Crystal; Symmetry; Theory; Remark; net magnetization [μB/atom]
Ra3Mn4O9; P-6m2, hexagonal; r²SCAN+U; the magnetic order is undecided; 0.38